Computed values

Formula  Space group  System  Theory  Remark  Result
Os3(CO)10ClH in solid form  -  molecular crystal, SG P-1, 2 f.u./primitive cell  r2SCAN+rVV10//rev-vdW-DF2  the same calculation in rev-vdW-DF2 missed its lab check on differences between like compounds; melting and decomposition are ignored  log₁₀(P_sat/Pa) at 0 °C -3.9; log₁₀(P_sat/Pa) at 25 °C -2.1; log₁₀(P_sat/Pa) at 50 °C -0.5; log₁₀(P_sat/Pa) at 100 °C 2.0; sublimation temperature T_sub at a vapour pressure of 1 mmHg 377 K
hexagonal lanthanum(III) oxide  P-3m1  defect pair of a Zr-for-La substitution and an O vacancy (ZrLa–VO), charge 0, spin 1/2, on the O site with 4 La at a mean 2.39 Å, about Cs symmetry, nucleus: La with 6 O at 2.34 to 2.78 Å, 3.76 Å from the atom with the most spin  PBEsol on HSE06 geometries  this charge is never the stable one  integrated spin magnetization in the atom's Voronoi volume 0.066 electrons
sapphire (aluminium oxide)  -  defect pair of a C-for-Al substitution and a La-for-Al substitution (CAl–LaAl), charge +2, spin 1/2, about C1 symmetry, nucleus: La with 11 O at 2.14 to 3.05 Å, part of the defect, 2.14 Å from the atom with the most spin  r2SCAN on HSE06 geometries  the isotropic part lacks core polarization  isotropic HFCC for lanthanum-139 97.5 MHz; lanthanum-139 axial hyperfine parameter b (with A∥ = a + 2b) 76.9 MHz
Ta vacancy diffusing along the (10-13) twin boundary of WC-prototype TaN  -  -  r2SCAN  not checked against measurements  point-defect segregation energy from bulk TaN (negative if exothermic) -1.29 eV
c-indium sesquioxide  -  Ir-for-In substitution (IrIn), S6-symmetric In site, q = +1, 1 unpaired electron(s)  HSE06  -  shortest Ir–O distance around Ir (×4) 2.01 Å; force constant k of the Ir–O stretch (4 nearest O atoms) 9.0 eV/Å²; d(Ir–O) for the 5th–6th nearest O atoms 2.07 Å; radial spring constant between iridium and the 5th to 6th closest oxygen atoms 8.6 eV/Å²
TaI5 + Si2Cl6 → Ta(SiCl3)I4 + SiCl3I (silylation, gas phase)  -  -  ωB97M-V//ωB97X-D3(BJ)  not checked against measurements  singlet TS enthalpy relative to isolated reactants (T = 298 K) 176.4 kJ mol⁻¹
the reaction Ir(Me-amd)(CO)2* → Ir(CO)2* + Me-amd* on Ir(111) precovered with 11.2 Al per nm²  -  1.61 nm² cell, Me-amd: N,N'-dimethylacetamidinate  r2SCAN+rVV10//rev-vdW-DF2  the same calculation in rev-vdW-DF2 missed its lab check on clean surfaces' barriers; the surface itself rearranges; an adsorbed state may be short-lived; the search may have missed a lower arrangement of the layer  activation barrier relative to the adsorbed reactant 0.14 eV
gas-phase oxidative addition Ru(cymene) + H2S → RuH(cymene)(SH)  -  cymene: p-cymene  ωB97M-V//ωB97X-D3(BJ) (ωB97X-V for some structures)  this method missed its lab check on activation energies  enthalpy of activation at 298 K (triplet pathway, from separated reactants) -82.4 kJ mol⁻¹
amorphous HfO2 with 6.7 OH per nm², then modified (added HCl: 5.0 per nm²)  -  recoil ejection of HfCl2 from the surface, kick along the outward normal to the group HfCl2 as a whole, which has 4 Hf-O and 1 Hf-Cl bonds to the surface and whose Hf lies 1.85 Å below the highest atom, 1.19 nm² cell at 0 K  r2SCAN+rVV10 on r2SCAN geometries  not checked against measurements; a learned potential made the glass  rigid separation energy of neutral HfCl2 from the surface (no atoms relaxed) 16.49 eV
originally adsorbate-free β-Si3N4(10-10) following uptake of 3.0 H atoms nm⁻²  -  periodic surface cell, 1.32 nm² in area  r2SCAN+rVV10  a rebuilt layer, which a real surface needn't reach; from a provisional projection  initial-state average ICOHP of the back bonds to N left unbroken, for surface Si that gains 1 added H neighbors -8.79 eV; final-state average ICOHP of the unbroken back bonds to N of surface Si atoms having 1 added H neighbours -7.83 eV
reaction HCl* → Cl* + H* on Si-terminated NbSi2(10-12) precovered with 13.7 O per nm²  -  slab area 1.53 × 10⁻¹⁴ cm² per cell  optB88-vdW//rev-vdW-DF2  the same calculation in rev-vdW-DF2 missed its lab check on clean surfaces' barriers; the surface itself rearranges; the layer rearranges into a lower form than its reference; the layer has a lower arrangement that the search missed; counts from the reactant's rearranged layer; the top may be too high, as its layer is in a higher form than the reactant's; may include a further rebuilding of the surface; a lower path, on which other bonds change too, may exist; no saddle, as the path falls straight to the products  highest energy on the proposed pathway, referenced to products adsorbed on separate slabs 2.27 eV
decomposition of HCHO* to CH2* + O* over Ru(0001) in the presence of coadsorbed cyclopentadienyl (Cp) at 1.9 nm⁻²  -  slab area 1.59 × 10⁻¹⁴ cm² per cell  RPBE//rev-vdW-DF2  any barrier to entering the layer is left out  E_TS − E(gas-phase reactant) 0.40 eV
cyclo[CCCHCHCHCH] adsorbed on Ru/Si-terminated CsCl-type RuSi(110) precovered with 12.3 Si per nm²  -  slab area 0.97 × 10⁻¹⁴ cm² per cell  rev-vdW-DF2  this method missed its lab check on clean surfaces  E_f (vs. CH4(g), H2(g)) 6.21 eV; adsorption energy difference from the bare surface (positive if weaker) -0.78 eV
Ge diffusion along the Σ5 (210)[001] symmetric tilt grain boundary in fcc Rh  -  -  PBEsol  the same calculation in r2SCAN missed its lab check; may depend on the cell's width  Arrhenius activation energy for diffusion along [1-20], including any point-defect formation term 2.52 eV; minimum activation energy over directions, referenced to bulk diffusion -1.60 eV; difference between grain-boundary and bulk activation energies plus segregation energy (lowest-barrier direction) -2.47 eV
W  Im-3m  ordered alloy with Zr on 1 of 16 W sites, neutral W15Zr cell of symmetry Pm-3m, in tension along [100], other stresses relaxed  r2SCAN  not checked against measurements; earlier instabilities weren't tested  ideal tensile strength σ_ideal at the first Cauchy stress maximum 30.9 GPa; engineering strain corresponding to the ideal tensile strength 15 %; ideal tensile strength change (σ_alloy − σ_host)/σ_host -4.4 %
amorphous-phase Ga2O3  -  O atom (bonded to 3 Ga; 3.17 Å from the defect) at an O vacancy (charge 0; the missing O was bonded to 2 Ga; nearest metals Ga at 1.4 Å, Ga at 1.6 Å, Ga at 2.7 Å, Ga at 3.6 Å and Ga at 3.6 Å)  r2SCAN  such values missed their lab check; a learned potential made the glass  oxygen-17 quadrupolar coupling C_Q 4.75 MHz; EFG tensor asymmetry 0.21